Calculated properties

compound	system	method	remark	result
amorphous Si3N4 with NH2 and NH surface densities of 4.3 and 4.3 nm⁻²	etch step (*N)Si(OH)3 + H2O(g) → *NH + Si(OH)4(g) (H2O breaking the last Si-N back bond, with a neighbouring group of the surface as the proton's relay; once the site has reacted with 2 H2O), scission of the 1.71 Å bond at the Si with starting bonds Si-O 1.63, 1.64, 1.64 Å and Si-N 1.71 Å, in-plane cell area 1.16 nm²	rev-vdW-DF2//r2SCAN+rVV10	not checked against measurements; one patch of a glass that a learned potential made; one site of one small amorphous model; the surface is metastable, as it has a lower form	E_ads = E(surface + reactant) − E(surface) − E(reactant) -0.60 eV; net energy change from separated reactants to separated products at the best site located 0.54 eV
amorphous Al2O3 surface with 7.2 fluorine atoms per square nanometer	etch step *AlF2 + HF(g) → *AlF2-F + H (on 1 O) (HF splitting its H-F bond), one Al at the site, starting with bonds of 1.65 and 1.72 Å to F and of 1.79 and 1.82 Å to O, simulation cell of 1.11 nm²	rev-vdW-DF2//r2SCAN+rVV10	not checked against measurements; one patch of a glass that a learned potential made; one site of one small amorphous model; the surface is metastable, as it has a lower form	E_ads = E(surface + reactant) − E(surface) − E(reactant) -0.92 eV; product energy minus the sum of the isolated reactant energies -0.91 eV